Calculated properties

Within r2SCAN+rVV10, Sn2SbTe2Se in Pm is found to have a mean distance from the Sn site to its first shell of neighbours of 2.971 Å.